DFT results

Calculations on a neutral Ag-on-Au antisite in AuAg (R-3m) (32-atom cell) with GGA-PBE yield a mean radial shift ⟨Δr⟩ of the defect's first neighbours (negative if inward) of -0.004 Å and a maximum atomic displacement in the host lattice of 0.009 Å.
Calculations on IrPtGeSi(010) (#11) (5.4 Å film) with GGA-PBEsol yield an E$_{vac}$ − E$_F$ of 4.79 eV.
Calculations on a thin (110)-oriented layer of CuZnO$_2$ (about 8 Å thick ({110} on the underlying tetragonal axes), with Pb for the outermost Cu) with GGA-PBEsol yield a nearest-neighbor distance averaged over all atoms of 1.903 Å, a distance between the outermost atomic planes of 6.544 Å and a substituent–host nearest-neighbor distance in the film of 2.192 Å.
Calculations on the point defect $\mathrm{V_{Na}}^{0}$ (site 1 of 4) in Na$_6$Cl$_5$I (#65) (24-atom cell, from the pure elements) with GGA-PBE (remark: doubtful: it includes the strain energy of another functional's geometry) yield a formation energy of 3.81 eV.
With HSE06@PBE, we obtain for the (0001) surface of hexagonal Na3P (P63/mmc) (8.8 Å film) (remark: doubtful: the k-mesh, or the interpolation on it, may be too coarse) an IP of 3.07 eV.
With GGA-PBEsol, we obtain for CaLaAlO$_4$(100) (#107) (3.7 Å film) an EA of 1.50 eV.
With GGA-PBEsol, we obtain for SnGeSi(100) (#12) (18.7 Å film, hydrogen-capped) (remark: doubtful: the gap is so narrow that the bands may be crossed or inverted) a calculated min. direct gap of 0.262 eV.
Calculations on the (110) surface of TiMoN (I41md) (7.4 Å film) with GGA-PBEsol yield a surface formation energy of 2.99 J/m².
With PBEsol+D3(BJ), we obtain for the point defect $\mathrm{S_{N}}$ (site 2 of 4) in Si$_2$GeN$_4$ (#11) (6.25% S) a calculated max. energy gap near E$_F$ of 2.889 eV and a calculated gap between the highest occupied and lowest unoccupied levels of 0.000 eV.
With GGA-PBEsol, we obtain for MnNbAs$_2$(10-10) (#164) (6.2 Å film) (remark: doubtful: it includes the strain energy of another functional's geometry) a surface formation energy of 1.30 J/m².
With LDA, we obtain for the point defect $\mathrm{Fe_{Mo}}$ in molybdenite (MoS$_2$) (#194) (1 in 8) a total spin moment m$_s$ of the cell of 2 Bohr magnetons and a maximum local spin moment of 1.710 Bohr magnetons.
Calculations on the point defect $\mathrm{W_{Ta}}$ (site 1 of 2) in LiAgTa$_2$O$_6$ (#146) (1 in 8) with GGA-PBEsol yield a lattice parameter a of 5.346 Å, a lattice constant c of 13.83 Å, a doped-site bond distance d$_{avg}$, averaged over the 6 nearest neighbours of 1.947 Å and a change in average atomic volume of -0.091 %.
Calculations on a sheet of BiSb5Te9 (Cm) (1 layer) with HSEsol yield a calculated min. direct gap of 1.229 eV.
With GGA-PBEsol, we obtain for a 2D slab of ordered InTe$_{0.25}$S$_{0.75}$ (remark: doubtful: it includes the strain energy of another functional's geometry) a mixing enthalpy ΔH$_{mix}$ with respect to InS and InTe in the same 2D structure of 6.981 meV atom⁻¹.
With GGA-PBE, we obtain for the point defect $\mathrm{Si_{Ta}}^{0}$ in TaSiC$_2$ (#186) (32-atom cell) a mean radial shift ⟨Δr⟩ of the defect's first neighbours (negative if inward) of -0.168 Å and a maximum atomic displacement in the host lattice of 0.215 Å.
Calculations on InGaAlAs3 (Imm2) with GGA-PBEsol yield a m$_h$* (harmonic average over directions) of 0.091 mₑ, a Hill-averaged shear modulus G$_H$ of 35.11 GPa, a Hill Young's modulus E$_H$ of 89.32 GPa, a Poisson's ratio from the Hill-averaged bulk and shear moduli of 0.272 and a calculated Vickers hardness (empirical relation) of 5.302 GPa.
With r²SCAN, we obtain for vanadium on the Zr site in ordered Ba$_{0.5}$Sr$_{0.5}$Zr$_{0.5}$Ti$_{0.5}$O$_3$ (#84) (1 in 4) a total spin moment m$_s$ of the cell of 1 Bohr magnetons and a maximum local spin moment of 0.748 Bohr magnetons.
With PET-OMat-S+D3(BJ) (machine-learned potential), we obtain for ordered In$_{0.4}$Al$_{0.6}$P$_{0.8}$As$_{0.2}$ (#160) (remark: without LO-TO splitting) a top zone-centre optical mode of 465 cm-1.
With GGA-PBE, we obtain for the point defect $\mathrm{Si_{i}}^{0}$ in GeSi$_2$ (#119) (30-atom cell) a maximum atomic displacement in the host lattice of 0.109 Å.
Calculations on PdAu$_2$ (#63) with GGA-PBE yield a formation energy per atom of -0.09 eV atom⁻¹.
With PET-OMat-S (machine-learned potential), we obtain for Co$_2$PtPdNi$_8$ (#6) an elastic Debye temperature θ$_D$ of 414.5 K.
With rev-vdW-DF2, we obtain for Pt$_3$TeSe$_5$ (#156) a formation energy per atom of -0.36 eV atom⁻¹.
Experiment gives FeCo (Pm-3m) a saturation moment per atom of 2.35 μB (CuZn type, 0 K, ordered state). With WC, we obtain for B2 FeCo (Pm-3m) a magnetization M of 2.27 Bohr magnetons per atom.
Calculations on ordered ZrSe$_{1.5}$S$_{0.5}$ (#4) with r²SCAN yield a mean atomic volume of 22.8 Å³/atom.